DFT results

1. cotunnite HfO2 (space group Pnma), Mn substituting for Hf, 1 in 8: r2SCAN-L (remark: doubtful: it includes the strain energy of another functional's geometry) substitution energy 6.35 eV
2. GaAl₂N₂As (space group P3m1, #156), Hg at the Al position (site 3 of 4), on 1 of 16 sublattice sites: r2SCAN density of states within about 0.4 eV of the Fermi level 0.066 states/eV per atom
3. Cs₂AgBiCl₆ (cesium silver bismuth chloride) (space group I4/m, #87), (100) face, 11.3-Å-thick slab: HSE06 (remark: doubtful: it includes the strain energy of another functional's geometry) surface energy 0.21 J/m²
4. indium gallium aluminum antimonide InGa₅AlSb₇ (space group Cm, #8), neutral Sb-site vacancy (site 7 of 7), 28-atom supercell, referenced to the pure elements: r2SCAN formation energy 3.15 eV